Calculations on zinc metasilicate in No. 12 with rigid-ion Morse (force field) (remark: doubtful: it relaxed to a cell whose proportions differ from the given one's by over 8%) yield a lowest zone-center optical phonon frequency (negative if imaginary) of 101.4 cm⁻¹.

Calculations on BiSbSeTe2 in No. 8 with PET-MAD-S 1.6 (machine-learned potential) yield a lowest zone-center optical phonon frequency (negative if imaginary) of 36.32 cm⁻¹.

With PET-OMat-S (machine-learned potential), we obtain for NiTiGe2 in No. 31 a lowest zone-center optical phonon frequency (negative if imaginary) of 62.89 cm⁻¹.

Calculations on Cd3Th in No. 194 with PBEsol yield a lowest zone-center optical phonon frequency (negative if imaginary) of 35.40 cm⁻¹.

Calculations on Si3Ge2Sn in Imm2 with PET-MAD-S 1.6 (machine-learned potential) yield a lowest zone-center optical phonon frequency (negative if imaginary) of 75.89 cm⁻¹.

With PBEsol, we obtain for CuYAsP in No. 129 a lowest zone-center optical phonon frequency (negative if imaginary) of 76.17 cm⁻¹.

Calculations on ordered Sn0.5Ge0.5S0.5Se1.5 in No. 8 with PET-OMAD-S+D3(BJ) (machine-learned potential) yield a lowest zone-center optical phonon frequency (negative if imaginary) of 66.19 cm⁻¹.

With MACE-MPA-0 (machine-learned potential), we obtain for zinc tin trioxide in No. 12 a lowest zone-center optical phonon frequency (negative if imaginary) of 84.11 cm⁻¹.

Calculations on Co3Mn in No. 123 with PBEsol yield a lowest zone-center optical phonon frequency (negative if imaginary) of 211.9 cm⁻¹.

With EAM (force field), we obtain for Al3Cu2Ag in No. 10 (remark: doubtful: it relaxed to a cell whose proportions differ from the given one's by over 8%) a lowest zone-center optical phonon frequency (negative if imaginary) of 80.53 cm⁻¹.

With PBEsol, we obtain for Zn2CuNi in No. 47 a lowest zone-center optical phonon frequency (negative if imaginary) of 134.0 cm⁻¹.

With MACE-MPA-0 (machine-learned potential), we obtain for ordered Ta0.5Nb0.5C in No. 187 a lowest zone-center optical phonon frequency (negative if imaginary) of 150.9 cm⁻¹.

With MACE-MPA-0 (machine-learned potential), we obtain for YSc4N5 in I4/m a lowest zone-center optical phonon frequency (negative if imaginary) of 195.0 cm⁻¹.

With Stillinger-Weber (force field), we obtain for ordered ZnS0.4Te0.6 in No. 160 a lowest zone-center optical phonon frequency (negative if imaginary) of 40.30 cm⁻¹.

Calculations on L10 PdNi in No. 123 with PBEsol yield a lowest zone-center optical phonon frequency (negative if imaginary) of 194.7 cm⁻¹.

With CHGNet 0.3.0 (machine-learned potential), we obtain for NiCoF4 in No. 65 a lowest zone-center optical phonon frequency (negative if imaginary) of 59.05 cm⁻¹.

Calculations on NbScSi4 in No. 22 with PET-OMat-S (machine-learned potential) yield a lowest zone-center optical phonon frequency (negative if imaginary) of 174.2 cm⁻¹.

With PET-OMat-S (machine-learned potential), we obtain for VZr3O8 in No. 71 a lowest zone-center optical phonon frequency (negative if imaginary) of -102.3 cm⁻¹.

With PET-MAD-S 1.6 (machine-learned potential), we obtain for BaAg2TiSe4 in I222 a lowest zone-center optical phonon frequency (negative if imaginary) of 31.29 cm⁻¹.

Calculations on AlGa4N3P2 in No. 160 with PBEsol yield a lowest zone-center optical phonon frequency (negative if imaginary) of 61.80 cm⁻¹.

With MACE-MPA-0 (machine-learned potential), we obtain for AlCo2Fe3 in No. 123 a lowest zone-center optical phonon frequency (negative if imaginary) of 134.8 cm⁻¹.

With PBEsol, we obtain for Al3CuAg in No. 156 a lowest zone-center optical phonon frequency (negative if imaginary) of 94.65 cm⁻¹.

Calculations on NiPt3S4 in No. 47 with SevenNet-0 (machine-learned potential) yield a lowest zone-center optical phonon frequency (negative if imaginary) of 44.15 cm⁻¹.

With PET-OMAD-S (machine-learned potential), we obtain for ordered NbAs1.5P0.5 in No. 8 a lowest zone-center optical phonon frequency (negative if imaginary) of 125.3 cm⁻¹.

With PET-OMat-S (machine-learned potential), we obtain for MoCrSi2 in P21 a lowest zone-center optical phonon frequency (negative if imaginary) of 143.8 cm⁻¹.

With MACE-MPA-0 (machine-learned potential), we obtain for W6C5 in No. 12 a lowest zone-center optical phonon frequency (negative if imaginary) of 66.10 cm⁻¹.

With MACE-MPA-0 (machine-learned potential), we obtain for Hf3As2S3 in No. 189 a lowest zone-center optical phonon frequency (negative if imaginary) of 74.40 cm⁻¹.

With SevenNet-0 (machine-learned potential), we obtain for ordered Ga0.6Al0.4As0.2Sb0.8 in No. 44 a lowest zone-center optical phonon frequency (negative if imaginary) of 41.59 cm⁻¹.

Calculations on a 2D form of boron nitride in No. 42 (4-layer slab) with rev-vdW-DF2 yield a lowest zone-center optical phonon frequency (negative if imaginary) of -36.39 cm⁻¹.

With PBEsol, we obtain for CaCuAlSb2 in P3m1 a lowest zone-center optical phonon frequency (negative if imaginary) of 54.12 cm⁻¹.

Calculations on Zn5S3SeTe in Imm2 with Stillinger-Weber (force field) yield a lowest zone-center optical phonon frequency (negative if imaginary) of 56.05 cm⁻¹.

Calculations on Mo2Nb in No. 69 with PET-MAD-S 1.6 (machine-learned potential) yield a lowest zone-center optical phonon frequency (negative if imaginary) of 121.1 cm⁻¹.